{"compound": "amorphous SiO2 with a surface OH density of 4.1 nm⁻²", "system": "reaction O-H* + SiH3(NiPr2) → O-SiH2(NiPr2)* + H2 (first ligand exchange), 1.45 nm² cell", "method": "HSE06-D3(BJ)//r2SCAN+rVV10 with a ωB97M-V cluster correction", "remark": "r2SCAN+rVV10 missed its lab check on barriers; includes a rearrangement after desorption; one patch of a glass that a learned potential made", "overall Ea (max. rise from any state to a later state, incl. desorption) [eV]": 1.51}